LAK on r²SCAN geometries gives an O atom (bonded to 1 In and 3 Zn at 1.95 to 2.20 Å) in amorphous In-Zn-O with In:Zn = 1:1 (defect-free, melt-quenched sample 2) (remark: such values missed their lab check; a learned potential made the glass; the sign means little, as η is near 1) an electric quadrupole coupling constant C_Q of the O-17 nucleus of -1.34 MHz.
LAK on r²SCAN geometries predicts that an O atom (bonded to 1 In, 1 Ga and 1 Zn; 3.96 Å from the defect) at interstitial H (charge +1; as a hydroxyl; nearest metals Ga at 2.7 Å, In at 2.8 Å, In at 2.8 Å, In at 2.8 Å and Zn at 2.9 Å) in In-Ga-Zn oxide (amorphous, 3:1:2 metal atomic ratio) (remark: such values missed their lab check; a learned potential made the glass; includes a lasting rearrangement of the glass) has an electric quadrupole coupling constant C_Q of the O-17 nucleus of 2.31 MHz.